{"formula": "amorphous indium zinc oxide with an atomic In:Zn ratio of 1:5", "case": "Zn atom (bonded to 5 O; 3.89 Å from the defect) at an O vacancy holding one H (charge +1; as H on metal; the missing O was bonded to 4 Zn; nearest metals Zn at 1.9 Å, Zn at 2.0 Å, Zn at 2.2 Å, Zn at 2.3 Å and Zn at 2.7 Å)", "xc": "r2SCAN", "remark": "not checked against measurements; a learned potential made the glass; without the cell's charged background, about 0.2 eV higher per unit of positive charge; with the core hole its sign may differ", "Zn 1s BE shift (initial state only) vs. mean Zn BE of the defect-free film [eV]": -0.51, "initial-state Zn 1s core-level binding energy shift relative to the same atom in the defect-free structure [eV]": 0.07}